| Crystal | Theory | Average volume per atom [Å3/atom] |
|---|---|---|
| famatinite-type Cu3AsSe4 | MACE-MPA-0 (machine-learned potential) | 22.2 |